Compound; Space group; Theory; Remark; Formation energy [eV/atom]
cubic Rb3CoH6; Fm-3m; DFT-PBEsol; -; -0.2
monoclinic Na2Pb2S3; C2/m; r²SCAN+SOC; doubtful: it includes the strain energy of another functional's geometry; -0.9